Computed values

formula	system	functional	remark	result
the reaction N2O* → NO* + N* on Ru(0001) precovered with 1.3 PhEt per nm²	1.59 nm² cell, PhEt: ethylbenzene	harmonic transition-state theory on optB88-vdW//rev-vdW-DF2	the same calculation in rev-vdW-DF2 missed its lab check on clean surfaces' barriers	log10(k_f/s⁻¹) at 200 °C 11.7; log10(k_f/s⁻¹) at 300 °C 11.9; log10(k_f/s⁻¹) at 400 °C 12.1; lg(k_rev/s⁻¹) at 300 °C, site-normalised, unit coverages -5.8; log₁₀ of the reaction probability per gas-surface collision at 300 °C, without blocking by the layer 0.0
formation of ring-opened BBB* from cyclo[BBB]* on molybdenum (321)	-	harmonic transition-state theory on RPBE//rev-vdW-DF2	-	log10(k_f/s⁻¹) at 200 °C 11.8; log10(k_f/s⁻¹) at 300 °C 12.1; log10(k_f/s⁻¹) at 400 °C 12.3; base-10 logarithm of the reverse reaction rate constant in s⁻¹ at 300 °C 9.4